Computed values

CdPSe<sub>2</sub>S in C2/m, 2D slab, 1-layer slab by r²SCAN+D3(BJ) => EA 4.0 eV
InHBr in C2/m, (001) surface, 8.9 Å film by MVS => calculated E<sub>gap</sub> 2.9 eV
(1 1 0)-oriented CrIrAl<sub>2</sub> surface in Fm-3m, slab thickness = 8.5 Å by BEEF-vdW => D(E) averaged from about 0.2 eV below to about 0.2 eV above E<sub>F</sub> 0.363 states/eV per atom, spin polarization near the Fermi level 23.60 %, maximum local spin moment 3.242 Bohr magnetons
AsP<sub>3</sub> in Pm, 2D slab, layer count 2 by rVV10 => cleavage energy 0.4 J/m^2
ordered BaSrZn<sub>0.5</sub>Hg<sub>0.5</sub>Bi<sub>2</sub> in Cm by DFT-PBEsol => E<sub>form</sub> -0.8 eV atom⁻¹
ScRuIn in I4mm by PET-OMat-S (machine-learned potential) => lowest optical phonon frequency at Γ (imaginary shown as negative) 135.3 cm-1
Pt<sub>7</sub>Cu<sub>2</sub> in P-31m, neutral point defect Va<sub>Pt</sub> (next to 6 Cu and 6 Pt), supercell size: 27 atoms by DFT-PBEsol => D(E) averaged from about 0.4 eV below to about 0.4 eV above E<sub>F</sub> 1.103 states/eV per atom
CaTi<sub>2</sub>O<sub>4</sub> in Cmcm, point defect Pt<sub>Ca</sub>, 1/6 substitution by r²SCAN+SOC (remark: doubtful: it includes the strain energy of another functional's geometry) => substitution energy 5.6 eV
La8P3Se5 in R-3m, neutral P-on-Se antisite (site 3 of 3), 32-atom cell, from the pure elements by SCAN+rVV10 (remark: doubtful: it includes the strain energy of another functional's geometry) => defect formation energy 0.9 eV
triclinic IrTe2 in P-1, (100) surface, 9.1 Å film by HISS (remark: doubtful: it includes the strain energy of another functional's geometry) => surface energy σ 0.9 J/m^2
ScV<sub>4</sub>Al<sub>8</sub> in I4/mmm, point defect Ga<sub>Al</sub> (10-fold site), 1/16 substitution by DFT (r2SCAN) => substitution energy -0.1 eV
ordered Cs<sub>0.5</sub>K<sub>1.5</sub>AuSb in Pm, neutral point defect Va<sub>Cs</sub>, supercell size: 32 atoms by DFT (r2SCAN) => mean radial shift ⟨Δr⟩ of the defect's first neighbours (negative if inward) -0.147 Å, maximum host-atom displacement Δr<sub>max</sub> 0.979 Å
(1 0 0)-oriented Ta<sub>4</sub>Mo surface in I4/m, slab thickness = 10.9 Å by PET-OMAD-S (machine-learned potential) => surface energy σ 3.1 J/m^2
VCr2 in I4/mmm, (001) surface, 17.2 Å film by DFT (LDA) (remark: doubtful: it includes the strain energy of another functional's geometry) => surface energy σ 4.3 J/m^2
CaAu<sub>2</sub>Al in P6<sub>3</sub>/mmc by SCAN => D(E) averaged from about 0.4 eV below to about 0.4 eV above E<sub>F</sub> 0.349 states/eV per atom
CuAu-ordered copper indium sulfide in P-4m2, point defect Bi<sub>S</sub>, 1/16 substitution by MS0 => total spin magnetic moment of the cell 0.901 Bohr magnetons, maximum local spin moment 0.171 Bohr magnetons
Cu<sub>2</sub>SnS<sub>2</sub>Se in Cmc2<sub>1</sub> by r²SCAN+SOC => E<sub>form</sub> -0.4 eV atom⁻¹
KCd2F5 in Immm, (100) surface, 5.2 Å film by DFT-PBEsol => EA 3.9 eV
Sr<sub>5</sub>Ge<sub>2</sub>Si in I4/mcm, neutral point defect Va<sub>Ge</sub>, supercell size: 32 atoms by DFT (r2SCAN) => maximum host-atom displacement Δr<sub>max</sub> 0.228 Å
gamma titanium aluminide, point defect Fe<sub>Al</sub>, x_Fe = 6.25% by HSE12 (remark: doubtful: the cells may be in different spin or electronic states, so their differences needn't come from the stated change) => D(E) averaged from about 0.4 eV below to about 0.4 eV above E<sub>F</sub> 0.495 states/eV per atom
Mg<sub>2</sub>Sc<sub>2</sub>Ag<sub>3</sub> in R-3m by DFT-PBEsol => c<sub>33</sub> 100.3 GPa, c<sub>44</sub> 21.33 GPa, VRH Poisson's ratio 0.329, polycrystalline P-wave velocity 4.265 km s⁻¹, transverse acoustic velocity v<sub>T</sub> in polycrystalline form 2.153 km s⁻¹, Θ<sub>D</sub> (elastic) 264.5 K
MnFeBr<sub>4</sub> in R-3m, neutral point defect Va<sub>Fe</sub>, 24-site supercell, all Δμ = 0 relative to the elemental phases by PET-OMat-S (machine-learned potential) (remark: doubtful: it includes the strain energy of another functional's geometry) => defect formation energy 0.3 eV
ordered Mg<sub>0.25</sub>Cd<sub>0.75</sub>TaCu<sub>4</sub> in P-43m by PET-OMAD-S (machine-learned potential) => transverse acoustic velocity v<sub>T</sub> in polycrystalline form 2.226 km s⁻¹, Θ<sub>D</sub> (elastic) 313.1 K
Ti<sub>4</sub>Co<sub>7</sub>Ge<sub>6</sub> in Im-3m, neutral point defect Va<sub>Co</sub> (4-fold site), supercell size: 34 atoms by hybrid DFT (HSE06) (remark: doubtful: the average over energy may be far from the value at the Fermi level itself, and can even change the other way) => D(E) averaged from about 0.4 eV below to about 0.4 eV above E<sub>F</sub> 0.385 states/eV per atom
(1 0 0)-oriented HfZrN<sub>2</sub>O surface in I4mm, slab thickness = 4.0 Å by hybrid DFT (HSE06) => surface energy σ 1.1 J/m^2
Ti5RuAlC3 in R3m, Si substituting for C (site 3 of 3), 1 in 12 by DFT (r2SCAN) => D(E) averaged from about 0.4 eV below to about 0.4 eV above E<sub>F</sub> 0.456 states/eV per atom
(1 1 0)-oriented HfPdCu surface in I4mm, slab thickness = 14.3 Å by DFT-PBEsol => calculated E<sub>gap</sub> 0.0 eV
(1 1 0)-oriented Hf<sub>4</sub>MnRh<sub>3</sub> surface in P4/mmm, slab thickness = 6.8 Å by HISS (remark: doubtful) => WF 4.1 eV
LaPd<sub>2</sub>Au in Pmma by DFT-PBEsol => atomic volume 20 A^3/atom
Zr<sub>4</sub>PtAg in P4/mmm, neutral point defect Pt<sub>Ag</sub>, 24-site supercell, all Δμ = 0 relative to the elemental phases by DFT-PBEsol => defect formation energy -1.7 eV
VRh3 in Pm-3m, Mo substituting for Rh, 1 in 24 by r²SCAN+SOC => substitution energy 0.7 eV
Sr<sub>2</sub>Hf<sub>3</sub>S<sub>8</sub> in C2/m, point defect Se<sub>S</sub> (site 2 of 3), 1/16 substitution by hybrid DFT (HSE06) => substitution energy 0.4 eV